First-principles data

## orthorhombic CsPO3 (space group C222_1, no. 20)
r2SCAN0 results
enthalpy of formation: -2.5 eV/atom
observed: CsPO3 (phase not stated): formation enthalpy -296.7 kcal/mol, or -2.573 eV/atom (298 K)

## LaVAl2 (space group Cmcm)
DFT (r2SCAN) results
enthalpy of formation: -0.3 eV/atom